{"compound": "sublimation of Cu(OAc)", "system": "structural motif: chains, space group: P21/m, formula units per primitive cell: 4", "method": "PBE0-D4//rev-vdW-DF2", "remark": "the same calculation in rev-vdW-DF2 missed its lab check on differences between like compounds; a free molecule has an imaginary mode", "static energy of sublimation ΔE_sub, phonons and molecular vibrations excluded [kJ mol⁻¹]": 260.3, "heat of sublimation at 298 K [kJ mol⁻¹]": 252.8, "D4 contribution to ΔE_sub (static) [kJ mol⁻¹]": 65.0}
{"compound": "solid Zn(tmeda)(C3H9SSi)2 (C3H9SSi has SMILES C[Si](C)(C)[S-])", "system": "molecular crystal, sp. gr. C2/c, Z_prim = 6, one ordered configuration of the disordered crystal", "method": "rev-vdW-DF2", "remark": "this method missed its lab check on differences between like compounds; this functional's sublimation energies depend on the pseudopotentials", "static energy of sublimation ΔE_sub, phonons and molecular vibrations excluded [kJ mol⁻¹]": 138.8, "heat of sublimation at 298 K (approximated as static energy − 2RT) [kJ mol⁻¹]": 133.8, "intermolecular cohesive energy (molecules fixed in their crystal conformation) [kJ mol⁻¹]": 148.9, "intramolecular energy change on going from the crystal conformation to the relaxed gas-phase conformation [kJ mol⁻¹]": -10.1}
{"compound": "sublimation Al(C7H18N2)H3(s) → Al(C7H18N2)H3(g) (C7H18N2 has SMILES CN(C)CCCN(C)C)", "system": "chain structure, space group Pbca, 8 formula units per primitive cell", "method": "r²SCAN+rVV10//rev-vdW-DF2", "remark": "the same calculation in rev-vdW-DF2 missed its lab check on differences between like compounds", "static energy of sublimation ΔE_sub, phonons and molecular vibrations excluded [kJ mol⁻¹]": 131.4, "heat of sublimation at 298 K (approximated as static energy − 2RT) [kJ mol⁻¹]": 126.4}
{"compound": "solid Ir2(C14H18)(CO)4 (C14H18 has SMILES CC1=C(C)C2=C(C)C(C)=C(C)C2=C1C)", "system": "molecular solid, P21/c, 4 f.u. per primitive cell", "method": "rev-vdW-DF2", "remark": "this method missed its lab check on differences between like compounds; this functional's sublimation energies depend on the pseudopotentials", "static energy of sublimation ΔE_sub, phonons and molecular vibrations excluded [kJ mol⁻¹]": 128.8, "heat of sublimation at 298 K (approximated as static energy − 2RT) [kJ mol⁻¹]": 123.9, "intermolecular cohesive energy (molecules fixed in their crystal conformation) [kJ mol⁻¹]": 131.9, "intramolecular energy change on going from the crystal conformation to the relaxed gas-phase conformation [kJ mol⁻¹]": -3.1}
{"compound": "sublimation Ga2(C7H17N2)2H4(s) → Ga2(C7H17N2)2H4(g) (C7H17N2 has SMILES CN(C)CC(C)(C)C[NH-])", "system": "molecular solid, P21/c, 2 f.u. per primitive cell", "method": "rev-vdW-DF2", "remark": "this method missed its lab check on differences between like compounds; this functional's sublimation energies depend on the pseudopotentials", "static energy of sublimation ΔE_sub, phonons and molecular vibrations excluded [kJ mol⁻¹]": 134.4, "heat of sublimation at 298 K (approximated as static energy − 2RT) [kJ mol⁻¹]": 129.4, "intermolecular cohesive energy (molecules fixed in their crystal conformation) [kJ mol⁻¹]": 139.7, "intramolecular energy change on going from the crystal conformation to the relaxed gas-phase conformation [kJ mol⁻¹]": -5.4}
{"compound": "the sublimation 1/2 Ga2(C6H14NO)2(tBu)4(s) → GaC14H32NO(g) (C6H14NO has SMILES CC(C)(C)NCC[O-])", "system": "molecular crystal, space group P21/c, 2 formula units per primitive cell", "method": "rev-vdW-DF2", "remark": "this method missed its lab check on differences between like compounds; this functional's sublimation energies depend on the pseudopotentials", "static energy of sublimation ΔE_sub, phonons and molecular vibrations excluded [kJ mol⁻¹]": 104.8, "heat of sublimation at 298 K (approximated as static energy − 2RT) [kJ mol⁻¹]": 99.8}
{"compound": "solid C24H54O3Si3 (SMILES CC(C)(C)[Si]1(C(C)(C)C)O[Si](C(C)(C)C)(C(C)(C)C)O[Si](C(C)(C)C)(C(C)(C)C)O1)", "system": "molecular crystal, space group R-3c, 2 formula units per primitive cell", "method": "PBE0-D4//rev-vdW-DF2", "remark": "the same calculation in rev-vdW-DF2 missed its lab check on differences between like compounds", "static energy of sublimation ΔE_sub, phonons and molecular vibrations excluded [kJ mol⁻¹]": 119.7, "heat of sublimation at 298 K (approximated as static energy − 2RT) [kJ mol⁻¹]": 114.7, "D4 contribution to ΔE_sub (static) [kJ mol⁻¹]": 146.8}
{"compound": "solid Rh(C8H12)(C9H7) (C8H12 has SMILES CC1=C(C)C(C)=C1C, C9H7 has SMILES c1cc[c-]2cccc2c1)", "system": "molecular crystal, space group P21, 2 formula units per primitive cell, hypothetical packing copied from the Co analogue", "method": "r²SCAN+rVV10//rev-vdW-DF2", "remark": "the same calculation in rev-vdW-DF2 missed its lab check on differences between like compounds", "static energy of sublimation ΔE_sub, phonons and molecular vibrations excluded [kJ mol⁻¹]": 106.8, "heat of sublimation at 298 K [kJ mol⁻¹]": 101.4}
{"compound": "sublimation Y2(C4H14NSi2)6(s) → Y2(C4H14NSi2)6(g) (C4H14NSi2 has SMILES C[SiH](C)[N-][SiH](C)C)", "system": "molecular solid, P1̄, 2 f.u. per primitive cell", "method": "r²SCAN+rVV10//rev-vdW-DF2", "remark": "the same calculation in rev-vdW-DF2 missed its lab check on differences between like compounds", "static energy of sublimation ΔE_sub, phonons and molecular vibrations excluded [kJ mol⁻¹]": 196.6, "heat of sublimation at 298 K [kJ mol⁻¹]": 194.5}
{"compound": "solid Sc(C5Me5)2(CH2SiMe3) (CH2SiMe3 has SMILES C[Si](C)(C)[CH2-])", "system": "molecular solid, P21/c, 4 f.u. per primitive cell", "method": "r²SCAN-D4//rev-vdW-DF2", "remark": "the same calculation in rev-vdW-DF2 missed its lab check on differences between like compounds", "static energy of sublimation ΔE_sub, phonons and molecular vibrations excluded [kJ mol⁻¹]": 123.5, "heat of sublimation at 298 K (approximated as static energy − 2RT) [kJ mol⁻¹]": 118.6, "D4 contribution to ΔE_sub (static) [kJ mol⁻¹]": 85.7}
{"compound": "solid C4H16B2N2 (SMILES C[N+]1(C)[BH2-][N+](C)(C)[BH2-]1)", "system": "molecular crystal, space group P-1, 1 formula unit per primitive cell", "method": "r²SCAN-D4//rev-vdW-DF2", "remark": "the same calculation in rev-vdW-DF2 missed its lab check on differences between like compounds", "static energy of sublimation ΔE_sub, phonons and molecular vibrations excluded [kJ mol⁻¹]": 65.5, "heat of sublimation at 298 K [kJ mol⁻¹]": 60.4, "D4 contribution to ΔE_sub (static) [kJ mol⁻¹]": 37.1}
{"compound": "the sublimation 1/2 Mg2(thd)2(dmamp)2(s) → MgC17H33NO3(g)", "system": "molecular crystal, space group P-1, 1 formula unit per primitive cell", "method": "r²SCAN+rVV10//rev-vdW-DF2", "remark": "the same calculation in rev-vdW-DF2 missed its lab check on differences between like compounds", "static energy of sublimation ΔE_sub, phonons and molecular vibrations excluded [kJ mol⁻¹]": 218.6, "heat of sublimation at 298 K (approximated as static energy − 2RT) [kJ mol⁻¹]": 213.6}
{"compound": "solid W(C13H28N3)(NtBu)2Cl (C13H28N3 has SMILES CC(C)N=C([N-]C(C)C)N(C(C)C)C(C)C)", "system": "molecular crystal, space group P-1, 2 formula units per primitive cell", "method": "PBE0-D4//rev-vdW-DF2", "remark": "the same calculation in rev-vdW-DF2 missed its lab check on differences between like compounds", "static energy of sublimation ΔE_sub, phonons and molecular vibrations excluded [kJ mol⁻¹]": 116.4, "heat of sublimation at 298 K (approximated as static energy − 2RT) [kJ mol⁻¹]": 111.4, "D4 contribution to ΔE_sub (static) [kJ mol⁻¹]": 131.1}
{"compound": "solid Hf(C5H5)2(Me)Cl", "system": "hypothetical P21/c molecular crystal with the packing of its Zr counterpart, primitive cell with Z = 4, disorder represented by an ordered model", "method": "rev-vdW-DF2", "remark": "this method missed its lab check on differences between like compounds; this functional's sublimation energies depend on the pseudopotentials", "static energy of sublimation ΔE_sub, phonons and molecular vibrations excluded [kJ mol⁻¹]": 104.1, "heat of sublimation at 298 K (approximated as static energy − 2RT) [kJ mol⁻¹]": 99.2, "intermolecular cohesive energy (molecules fixed in their crystal conformation) [kJ mol⁻¹]": 109.6, "intramolecular energy change on going from the crystal conformation to the relaxed gas-phase conformation [kJ mol⁻¹]": -5.5}
{"compound": "solid Zn(C7H9N)2(C2H3OS)2 (C7H9N has SMILES Cc1cncc(C)c1, C2H3OS has SMILES CC(=O)[S-])", "system": "molecular crystal, space group P-1, 2 formula units per primitive cell", "method": "r²SCAN-D4//rev-vdW-DF2", "remark": "the same calculation in rev-vdW-DF2 missed its lab check on differences between like compounds", "static energy of sublimation ΔE_sub, phonons and molecular vibrations excluded [kJ mol⁻¹]": 176.4, "heat of sublimation at 298 K (approximated as static energy − 2RT) [kJ mol⁻¹]": 171.4, "D4 contribution to ΔE_sub (static) [kJ mol⁻¹]": 97.2}
{"compound": "solid Ga(C5H6ClO2)3 (C5H6ClO2 has SMILES CC(=O)C(Cl)=C(C)[O-])", "system": "molecular crystal, space group C2/c, 2 formula units per primitive cell, hypothetical packing copied from the Al analogue", "method": "r²SCAN-D4//rev-vdW-DF2", "remark": "the same calculation in rev-vdW-DF2 missed its lab check on differences between like compounds", "static energy of sublimation ΔE_sub, phonons and molecular vibrations excluded [kJ mol⁻¹]": 138.6, "heat of sublimation at 298 K (approximated as static energy − 2RT) [kJ mol⁻¹]": 133.6, "D4 contribution to ΔE_sub (static) [kJ mol⁻¹]": 90.3}